Computed values

r2SCAN meta-GGA predicts that NaLi2CrO4 (I-42m) has a lattice parameter a of 4.949 Å, a lattice parameter c of 7.329 Å, a density of 2.829 g cm⁻³ and an average nearest-neighbor distance of 1.855 Å.